Crystal & Space group & Functional & Calculated bandgap energy [eV] \\
\hline
Tl$_2$Zn$_3$SeS$_4$ & No. 160 & HSE06 & 1.3 \\
cadmium orthosilicate & No. 121 & HSE06 & 3.4 \\